| Formula | Symmetry | Case | Functional | 900 K Seebeck coefficient when doped to 1e+18 carriers per cubic centimeter [uV/K] | 900 K Seebeck coefficient when doped to 1e+19 carriers per cubic centimeter [uV/K] | 900 K Seebeck coefficient when doped to 1e+20 carriers per cubic centimeter [uV/K] | 900 K Seebeck coefficient when doped to 1e+21 carriers per cubic centimeter [uV/K] |
|---|---|---|---|---|---|---|---|
| YScO₃ (yttrium scandate) | No. 73 | holes in the valence band | HSE06 + spin-orbit coupling | 818 | 620 | 421 | 224 |